{"compound": "Ir3Si on amorphous Al2O3", "method": "r2SCAN", "remark": "a learned potential made the glass; this method failed a lab check: effective work function on HfO₂", "metal gate effective work function [eV]": 4.85}
{"compound": "MoSTe/PtSe2 bilayer", "method": "r2SCAN+rVV10 with HSE06 band edges", "CBO (MoSTe relative to PtSe2) [eV]": 0.655}
{"compound": "film of Pt(110) (Fm-3m) on CrSi2(10-10) (P6_222)", "method": "r2SCAN+rVV10", "minimum atom–atom distance between film and substrate [Å]": 2.26}
{"compound": "Co3Fe2Mn", "space_group": "#123", "method": "the RPA on formation and cohesion (on r2SCAN's orbitals)", "remark": "from α-Mn and ferromagnetic hcp Co", "E_f (RPA) [eV atom⁻¹]": -0.09}